First-principles data

DFT-r2SCAN run on SrMg₂O₃ in Immm, (010)-oriented surface, 6.2 Å film finished: VBM depth below vacuum = 4.12 eV